Crystal & Space group & Case & Theory & Result & expt. \\
\hline
Ca$_3$GeO$_5$ & P$\bar{4}$3m & ε$_{biax}$ = -1.5% in the (001) plane, all other strains zero & HSEsol & calculated smallest direct gap 4.133 eV & - \\
ScGeSbSe$_4$ & R3m & (0001) biaxial strain, ε = +1.6% & rev-vdW-DF2 & volume 25 Å³ per atom & - \\
MnTe2 & Cmce & +1.6% biaxial strain in the (001) plane & v2-sregTM & density of states within about 0.2 eV of the Fermi level 0.470 states/eV per atom; spin polarisation near the Fermi level 44.02 %; largest spin moment on one atom 3.229 μB & unstrained MnTe2 (cubic, Pa-3): ordered moment 5 μB (for Mn, 4.2 K) \\
Sc$_2$RuAu & Fm$\bar{3}$m & - & r2SCAN meta-GGA & volume 18 Å³ per atom & - \\